PW6B95-D3(BJ)//ωB97X-D3(BJ) gives the vapor-phase ligand metathesis of AlH(CH₃)₂ with SiF₄ giving AlH(CH₃)F and SiF₃CH₃ (remark: not checked against measurements) a reaction enthalpy at 298 K of -69.4 kJ/mol. PBEsol ΔSCF on r2SCAN+rVV10 geometries gives an In atom (in CH2In; bonded to C, and to 2 O of the surface) of the adsorbed product of the step O-InMe2* → O-In(CH2)* + CH4 (earlier: InMe3 binds at O-H and loses Me as CH4) on α-cristobalite SiO₂ (101) with silanol number α_OH = 4.9 nm⁻² (single silanols) (surface coverage 0.61 nm⁻²) (remark: its lab check passed, but had no case like this; its calibration, in a metal, may not carry over; the product may have lower forms) a core-level In 3d5/2 binding energy (from the vacuum level of the adsorbate-free surface, calibrated to one measured line) of 450.89 eV. LAK on r2SCAN geometries gives a Zn atom (bonded to 4 O; to 5 O without the defect; 3.17 Å from the defect) at an O vacancy holding two H (charge +2; as one H on metal and a hydroxyl; the missing O was bonded to 1 Ga and 3 Zn; nearest metals Ga at 1.7 Å, Zn at 2.1 Å, Zn at 2.1 Å, Zn at 2.3 Å and Zn at 3.4 Å) in amorphous GaZnO_x (Ga/Zn = 1/5) (remark: such values missed their lab check; a learned potential made the glass) a quadrupole coupling C_Q of ⁶⁷Zn of -16.5 MHz. r2SCAN+rVV10 predicts that the etch step (*Ge)(*GeF)2GeF + H2O(g) → (*Ge)(*GeF)GeF(OH) + *GeHF (H2O breaking the Ge-Ge chain bond) on slab of Ge(110) whose top-layer atoms are each capped with one F (1.36 nm² slab model) has a length of the new Ge-O bond in the product of 1.77 Å and a length of the new Ge-H bond in the product of 1.52 Å. r2SCAN+rVV10//rev-vdW-DF2 predicts that the (110) facet of RuAl, Al/Ru-terminated, with adsorbed OH (lateral cell area: 1.01 nm²) (remark: not checked against measurements; the slab's lower magnetic state isn't used) has a mean formation energy per adsorbate (1.0 per nm², against H2O(g) and H2(g)) of -0.86 eV, a mean formation energy per adsorbate (3.9 per nm², against H2O(g) and H2(g)) of -0.90 eV, a mean formation energy per adsorbate (5.9 per nm², against H2O(g) and H2(g)) of -0.89 eV, a mean formation energy per adsorbate (7.9 per nm², against H2O(g) and H2(g)) of -0.81 eV and a mean formation energy per adsorbate (9.9 per nm², against H2O(g) and H2(g)) of -0.81 eV. r2SCAN+rVV10//rev-vdW-DF2 gives the reaction SiCl* → Cl* + Si* on Si-terminated tetragonal WSi2(112) precovered with 14.5 Si per nm² (lateral cell area: 1.24 nm²) (remark: the same calculation in rev-vdW-DF2 missed its lab check on clean surfaces' barriers; the surface itself rearranges; the layer rearranges into a lower form than its reference; the search may have missed a lower arrangement of the layer) an activation barrier from the adsorbed reactant of 1.05 eV. PBEsol with a finer k-mesh on r2SCAN+rVV10 geometries gives a shorted capacitor of polar (Pca21) Hf0.5Zr0.5O2 (001) between W(110) electrodes (8 cation planes thick, ordered alloy, bcc W strained to fit the film, abrupt single-domain model, polarization counted from cubic fluorite, with 1 O added for each outermost cation at its top interface, at the top electrode) (remark: the same calculation in r2SCAN+rVV10 missed its lab check; includes any change in the interface's bonding) a change in the electron barrier on polarization switching (pointing away from the electrode minus toward it) of 0.52 eV. r2SCAN-D4/SMD//B3LYP-D4 gives the aqueous cleavage of the Si-O bond of Si(OSiH3)3-OH (a cluster model of SiO2) by H2F3⁻ (3 further explicit waters, etchant at 1 mol/L, associative path) (remark: this method missed its lab check) a Gibbs energy of the reactant complex relative to the separated reactants (25 °C) of 20.5 kJ/mol. RPBE//r2SCAN+rVV10 predicts that the etch step *YF3 + *O + HF(g) + H2O(g) → *YF3-F + *O-H + H2O(g) (HF splitting its H-F bond over YF3 and O, with H2O as the proton's relay) on bixbyite Y₂O₃(111) with a fluorinated surface holding 9.3 F per nm² (1.94 nm² slab model) (remark: not checked against measurements; the surface has many forms, and lower ones may exist) has a co-adsorption energy of both molecules before reaction (negative if bound) of -0.78 eV, a reaction energy (from the separated reactants to the separated products) of 0.18 eV and a reaction energy (from the separated reactants to the adsorbed products, before desorption) of -0.01 eV. DFT-r2SCAN predicts that an O atom (bonded to 2 In and 2 Zn; 3.21 Å from the defect) at interstitial H (charge -1; as H on metal; nearest metals Zn at 1.7 Å, Zn at 1.8 Å, In at 2.9 Å, Zn at 3.0 Å and Zn at 3.2 Å) in amorphous InZnO_x (In/Zn = 1/2) (remark: such values missed their lab check; a learned potential made the glass; usually not the lowest form at this charge) has a quadrupole coupling C_Q of ¹⁷O of 1.21 MHz and a field-gradient asymmetry η of 0.57. RPBE//rev-vdW-DF2 gives the reaction SiH2I2* → SiHI2* + H* on Si-terminated TaSi2(10-12) precovered with 11.8 Si per nm² (1.53 nm² cell) (remark: not checked against measurements) a reaction energy (each species adsorbed separately) of -1.29 eV. LAK on r2SCAN geometries predicts that an In atom (neighbours O at 2.14, 2.16, 2.19, 2.24 and 2.46 Å; H at 1.87 Å; nearest metal Zn at 2.97 Å; 1.87 Å from the defect) at an O vacancy holding one H (charge 0; as H on metal; the missing O was bonded to 3 In and 1 Zn; nearest metals Zn at 1.9 Å, In at 2.0 Å, In at 2.3 Å, In at 2.6 Å and Zn at 3.7 Å) in amorphous In-Ga-Zn oxide (In:Ga:Zn = 1:1:2) (remark: a learned potential made the glass; it may ionize in a larger cell; this form is never the stable one in HSE06) has a net s spin on the atom (in its PAW sphere) of 0.038 electrons, a net p spin on the atom (in its PAW sphere) of 0.031 electrons and a net d spin on the atom (in its PAW sphere) of 0.004 electrons. ωB97M-V//r2SCAN+rVV10 predicts that the etch step (*N)2TiF2 + HF(g) + H2O(g) → (*N)TiF3 + *NH + H2O(g) (HF breaking the Ti-N back bond, with H2O as the proton's relay; once the site has reacted with 1 HF; Ti in place of the reacting Si atom; the site also has a dative bond to *NH2) on β-Si3N4(0001) with 6.0 NH2 and 6.0 NH per nm² (1.50 nm² cell) (remark: not checked against measurements; a better way to the gas may need less) has a desorption energy of the gaseous product of 0.50 eV. rev-vdW-DF2 gives an ordered monolayer of the sulfonic acid C12H26O3S (R-SO3H → RSO3* + ½ H2, R = dodecyl) on (111) face of bare platinum (molecules packed at 5 per nm², 1 to a cell) (remark: this kind of calculation missed its lab check; includes a rearrangement of the surface) a monolayer thickness (from the uncoated surface's top atom to the molecules', not counting H) of 16.0 Å. binary-encounter-Bethe (BEB) theory on G0W0 levels//ωB97X-D3(BJ) predicts that gaseous TiOCl2 (name: dichlorooxotitanium) (remark: not checked against measurements) has a total electron-impact ionization cross section at 100 eV of 11.2 Å², a total electron-impact ionization cross section at 200 eV of 9.01 Å², a total electron-impact ionization cross section at 500 eV of 5.37 Å² and a total electron-impact ionization cross section at 1000 eV of 3.27 Å². DFT-r2SCAN gives the (Mg_{Al}–V_{O}) defect complex in alpha-aluminium oxide (No. 167) (overall spin moment 1 μB when the defect charge is 0, 0 μB when it is -1) (remark: such energies were too low in their lab check) a vertical emission energy if radiative (electron capture at charge 0) of 1.68 eV, a vertical photoionization energy (electron release from charge -1) of 4.82 eV, a vertical emission energy if radiative (hole capture at charge -1) of 2.33 eV and a vertical photoionization energy (hole release from charge 0) of 5.47 eV.